[r2SCAN] La3BiO6 (space group Ia-3): bulk elastic modulus = 118 GPa
[r2SCAN+rVV10] cubic SrS(100) on a cubic BaSnO3(100) substrate: work of separation W_sep = 2.22 J/m2, minimum interfacial distance = 2.50 angstrom, interfacial dipole = -0.0961 eV
[r2SCAN+rVV10] AlGeTe3 (space group P-31m): modulus of rigidity (G) = 17 GPa, Young's modulus = 42 GPa
[r2SCAN] Be2MgTe3 (space group Cc): minimal coincident interface area (MCIA) with 4H-SiC(0001) at 2% tolerance = 172 Å², epitaxial strain on 4H-SiC(0001) at the optimal simple lattice match = 15.8 %
[r2SCAN] Ge(TeO3)2 (space group P21/c): r²SCAN adhesion energy per unit area on silver (001) = 0.42 J/m2, γ_int with Ag(001) (r2SCAN) = 1.27 J/m2, wetting ratio Wad/2γ with Ag(001) (r²SCAN) = 0.21
[r2SCAN+rVV10] Fm-3m SnTe(110) on P212121 KAs(001), fit 2: work of separation W_sep = 0.523 J/m2, minimum interfacial distance = 2.92 angstrom, interfacial dipole = 2.34 eV
[r2SCAN+rVV10 with HSE06 band edges] monoclinic Li3TaO4(001)/B1 LiF(100): ΔEv (Li3TaO4 relative to LiF) = 2.33 eV, ΔEc (Li3TaO4 relative to LiF) = -3.36 eV
[r2SCAN] MoRe on amorphous HfO2 (remark: a learned potential made the glass): workfunction of the detached gate metal = 4.05 eV, W_sep (unrelaxed) = 2.81 J/m2
[r2SCAN+rVV10 with HSE06 band edges] Fm-3m TiN(100) on Cm AlGa3N4(010) [wurtzite (11-20)] (remark: this method failed a lab check: a barrier's change between two metals on one substrate): n-type barrier height = 1.06 eV, p-type barrier height = 2.67 eV
[GW (G₀W₀@r2SCAN)] β-quartz-type AlO4P: calculated band gap = 9.5 eV; vs measured: AlO4P (phase not stated): optical gap = 8.1 eV
[r2SCAN+rVV10] face-centered cubic Au(111) on a foordite SnNb2O6(11-1) substrate, fit 2: minimum interfacial distance = 2.66 angstrom, interfacial dipole = 0.198 eV
[r2SCAN+rVV10 with HSE06 band edges] cubic BP(110)/rhombohedral RbIO3(11-20), fit 2: ΔEv (BP relative to RbIO3) = 1.56 eV, ΔEc (BP relative to RbIO3) = -0.0771 eV
[r2SCAN+rVV10 with HSE06 band edges] CrB-type NiB(110) contact to orthorhombic AlInN2(100) [wurtzite (11-20)], fit 2 (remark: this method failed a lab check: a barrier's change between two metals on one substrate): n-type barrier height = 0.807 eV, p-type barrier height = 1.71 eV
[r2SCAN] a-Hf2Ta2O9 deposited on 4H-SiC (remark: a learned potential made the glass): density of the dielectric = 7.56 g/cm3, high-frequency dielectric constant of the insulator = 3.90
[r2SCAN+rVV10] monoclinic HfTe3(001) on a cubic GaAs(110) substrate (remark: this method failed a lab check: work of separation): work of separation W_sep = 0.400 J/m2
[r2SCAN] Hf2NZn (space group Cmcm): net magnetic moment μ = 0.0 μ_B/atom